Simulation summary

| formula | space group | case | functional | remark | result |
|---|---|---|---|---|---|
| MgO | Fm-3m, cubic | Sc-N pair (Sc_Mg–N_O), energetically preferred configuration in each charge state | DD-r2SCAN | not checked against measurements | defect relaxation volume in charge state +1 at EF = E_VBM 7.7 Å3; ΔV_rel (q = +1, EF = EC) 18.1 Å3 |
| cubic Y2O3 | Ia-3, cubic | Ti at the Y position (Ti_Y), energetically preferred configuration in each charge state | DD-r2SCAN | not checked against measurements | defect relaxation volume in charge state -1 at EF = E_VBM -3.1 Å3; ΔV_rel (q = -1, EF = EC) -7.8 Å3 |